| Formula | Case | Theory | Remark | C-H distance in the transition state (breaking bond) [Å] | Magnitude of the transition state's imaginary frequency (rigid slab) [cm-1] | Net Bader charge on the adsorbate in the transition state [e] | Zero-point correction to the forward barrier [eV] |
|---|---|---|---|---|---|---|---|
| reaction Co(Me-amd)2* → Co(CH3NC(CH3)NCH2)(Me-amd)* + H* on Co/Si-terminated CoSi(100) precovered with 14.1 Si per nm² | 1.56 nm² cell, Me-amd: N,N'-dimethylacetamidinate | rev-vdW-DF2 | the surface itself rearranges | 1.84 | 555 | -1.79 | -0.18 |
| CH₂C(a) → CHC(a) + H(a) on the Rh(100) facet | - | rev-vdW-DF2 | - | 1.50 | 829 | -0.43 | -0.15 |
| dissociation of adsorbed CHNH into CNH* and H* on Al-terminated NiAl(100) | - | rev-vdW-DF2 | - | 1.83 | 764 | -2.54 | -0.15 |
| CH₃CH(CH₃)NC(CH₂)NCH(CH₂)CH₂(ads) → CH₃C(CH₃)NC(CH₂)NCH(CH₂)CH₂(ads) + H(ads) on NiSi(010) (Ni/Si termination, b < a < c) | - | rev-vdW-DF2 | - | 2.38 | 98 | -2.02 | -0.17 |
| transfer of one H atom from adsorbed Cp to the Si-terminated Mo₅Si₃(110) surface to leave adsorbed cyclo[CCHCHCHCH] | - | rev-vdW-DF2 | - | 1.70 | 859 | -1.09 | -0.15 |
| CHCHCHCHCHC(a) → CHCCHCHCHC(a) + H(a) on the Pt(111) facet | - | rev-vdW-DF2 | - | 1.34 | 770 | -0.11 | -0.17 |
| reaction (EtCp)* → cyclo[C(CH2CH2)CHCHCHCH]* + H* on Al/Ru-terminated RuAl(110) | - | rev-vdW-DF2 | - | 1.55 | 962 | -0.94 | -0.14 |
| CH₃NC(CH₂)N* → CH₃NC(CH)N* + H* on Al/Cu-terminated θ-CuAl₂(101) | - | rev-vdW-DF2 | - | 1.74 | 1003 | -2.82 | -0.16 |
| Ru(acac)2(CO)₂* -> Ru(CH₃C(O)CHC(CH₂)O)(acac)(CO)₂* + H* on Ru(0001), Si precoverage 12.6 per nm² | 1.59 nm² cell, acac: acetylacetonate | rev-vdW-DF2 | the layer has a lower arrangement that the search missed; the search may have missed a lower arrangement of the layer; DFT didn't follow the whole path | 1.65 | 805 | -3.22 | -0.16 |
| HCOOH(ad) → COOH(ad) + H(ad) on Cp/Ir(211) (Cp precoverage 1.6 × 10¹⁴ cm⁻²) | 1.82 nm² surface supercell | rev-vdW-DF2 | - | 1.18 | 296 | -0.36 | -0.07 |
| H elimination from adsorbed cyclo[CH₂CH₂CH₂CH₂CH] to cyclo[CH₂CH₂CH₂CHCH]* and H* on the η2-CuAl(001) surface terminated by both Al and Cu (axes b < c < a) | - | rev-vdW-DF2 | - | 1.96 | 273 | -0.81 | -0.13 |